First-principles data

With HSE06-D3(BJ)//r2SCAN+rVV10, we obtain for a neutral In atom on Ga's site in bare (101̄0) face of GaN with +3.0% strain parallel to the surface (1.40 nm² surface cell) (remark: r2SCAN+rVV10 missed its lab check) a total-energy difference E_surface layer − E_6th layer of -0.11 eV, an E_seg (layer 6 → layer 2), negative if favorable of 0.02 eV, an E_seg(6→3), negative = favourable of -0.12 eV and an E(layer 4) − E(layer 6) of -0.01 eV.
With HSE06-D3(BJ)//r2SCAN+rVV10, we obtain for a neutral Si atom on Ge's site in Cl-covered Ge(110) (1.36 nm² cell) (remark: r2SCAN+rVV10 missed its lab check; includes the strain of a crowded layer) a total-energy difference E_surface layer − E_6th layer of -0.44 eV, an E_seg (layer 6 → layer 2), negative if favorable of -0.01 eV, an E_seg(6→3), negative = favourable of -0.01 eV and an E(layer 4) − E(layer 6) of 0.00 eV.
With HSE06-D3(BJ)//r2SCAN+rVV10, we obtain for a neutral Al atom on Ga's site in bare (101̄0) face of GaN with +3.0% strain parallel to the surface (1.40 nm² surface cell) (remark: r2SCAN+rVV10 missed its lab check) a total-energy difference E_surface layer − E_6th layer of 0.35 eV, an E_seg (layer 6 → layer 2), negative if favorable of -0.09 eV, an E_seg(6→3), negative = favourable of 0.05 eV and an E(layer 4) − E(layer 6) of 0.00 eV.
With HSE06-D3(BJ)//r2SCAN+rVV10, we obtain for a neutral P atom on Ge's site in H-covered Ge(110) (1.36 nm² cell) (remark: r2SCAN+rVV10 missed its lab check; its electronic state is in doubt) a total-energy difference E_surface layer − E_6th layer of -0.12 eV, an E_seg (layer 6 → layer 2), negative if favorable of -0.04 eV, an E_seg(6→3), negative = favourable of 0.01 eV, an E(layer 4) − E(layer 6) of 0.00 eV and a segregation energy from the sixth atomic layer to the top atomic layer, with that site's H gone to the gas as ½ H2 (negative if favourable) of -1.30 eV.
Calculations on a neutral In atom on Si's site in Cl-covered Si(110) (1.25 nm² surface cell) with HSE06-D3(BJ)//r2SCAN+rVV10 (remark: r2SCAN+rVV10 missed its lab check; includes the strain of a crowded layer; its electronic state is in doubt) yield a total-energy difference E_surface layer − E_6th layer of -0.22 eV, an E_seg (layer 6 → layer 2), negative if favorable of -0.01 eV, an E_seg(6→3), negative = favourable of -0.06 eV, an E(layer 4) − E(layer 6) of -0.05 eV and a segregation energy from the sixth atomic layer to the top atomic layer, with that site's Cl gone to the gas as ½ Cl2 (negative if favourable) of 0.74 eV.
With HSE06-D3(BJ)//r2SCAN+rVV10, we obtain for a neutral O atom on N's site in clean GaN(10-10), strained by +3.0% in its plane (1.40 nm² cell) (remark: r2SCAN+rVV10 missed its lab check; its electronic state is in doubt; may include the trapping of the dopant's carrier) a total-energy difference E_surface layer − E_6th layer of -1.73 eV, an E_seg (layer 6 → layer 2), negative if favorable of -0.47 eV and an E_seg(6→3), negative = favourable of -0.61 eV.
Calculations on a neutral Si atom on Ga's site in clean (110) surface of GaAs (1.35 nm² surface cell) with HSE06-D3(BJ)//r2SCAN+rVV10 (remark: r2SCAN+rVV10 missed its lab check; its electronic state is in doubt; may include the trapping of the dopant's carrier) yield a total-energy difference E_surface layer − E_6th layer of -0.88 eV, an E_seg (layer 6 → layer 2), negative if favorable of -0.51 eV, an E_seg(6→3), negative = favourable of -0.27 eV and an E(layer 4) − E(layer 6) of -0.23 eV.
Calculations on a neutral Mg atom on In's site in clean (101̄0) surface of InN (1.61 nm² surface cell) with r2SCAN+rVV10 (remark: this method missed its lab check; may include the trapping of the dopant's carrier) yield a total-energy difference E_surface layer − E_6th layer of -0.94 eV, an E_seg (layer 6 → layer 2), negative if favorable of -0.17 eV, an E_seg(6→3), negative = favourable of -0.31 eV and an E(layer 4) − E(layer 6) of -0.08 eV.